Computed values

Crystal, Symmetry, System, Functional, Remark, Result
MgSn5O6, P4mm, -, PBE+D3(BJ), -, reciprocal of the direction-averaged inverse hole effective mass 1.300 m₀
ordered Mg0.5Zn0.5Se, R-3m, under uniaxial strain of -2% in the [0001] direction, DFT-PBEsol, doubtful: the gap is so narrow that the bands may be inverted, reciprocal of the direction-averaged inverse hole effective mass 0.541 m₀
ordered Cs0.5Li0.5Ta0.5Nb0.5O3, R3m, -, DFT-r2SCAN, -, reciprocal of the direction-averaged inverse hole effective mass 1.753 m₀
ordered Ga0.6Al0.4N, I-4m2, -, DFT-PBE, -, reciprocal of the direction-averaged inverse hole effective mass 0.523 m₀
protoenstatite (MgSiO3), -, -, DFT (LDA), doubtful, reciprocal of the direction-averaged inverse hole effective mass 2.551 m₀
PbZnSeTe, P3m1, -, WC, -, reciprocal of the direction-averaged inverse hole effective mass 0.339 m₀
Al5NP4, Imm2, -, PBE+D3, -, reciprocal of the direction-averaged inverse hole effective mass 0.427 m₀
Li2CO3, C2/m, -, DFT-PBE, doubtful, reciprocal of the direction-averaged inverse hole effective mass 2.382 m₀
AlBN2, P3m1, at 4 GPa, PBEsol+D3(BJ), -, reciprocal of the direction-averaged inverse hole effective mass 0.829 m₀
W2MoO9, Cmmm, -, DFT-PBE, doubtful, reciprocal of the direction-averaged inverse hole effective mass 1.944 m₀
HgK2F2Cl2, I4/mmm, -, DFT-PBEsol, -, reciprocal of the direction-averaged inverse hole effective mass 0.536 m₀
MgS, P63mc, "+2% (0001) biaxial strain, out-of-plane dimension fixed", PBE+D3(BJ), -, reciprocal of the direction-averaged inverse hole effective mass 0.679 m₀; E(ε) − E(0) 7.313 meV per atom; avg. in-plane stress (+ = tension) 2.600 GPa
HfBaSi3O9, P-6c2, biaxially strained by +1.6% in the (0001) plane, DFT-r2SCAN, doubtful, reciprocal of the direction-averaged inverse hole effective mass 2.795 m₀; E(ε) − E(0) 3.639 meV per atom
Ga5InP6, Cm, -, DFT (LDA), -, reciprocal of the direction-averaged inverse hole effective mass 0.177 m₀
La2Lu2N3F3, Pm, -2% biaxial strain in the (001) plane, DFT-PBEsol, -, reciprocal of the direction-averaged inverse hole effective mass 1.105 m₀; E(ε) − E(0) 7.038 meV per atom; avg. in-plane stress (+ = tension) -3.475 GPa
GaScCu2O4, P-3m1, -, WC, doubtful, reciprocal of the direction-averaged inverse hole effective mass 1.215 m₀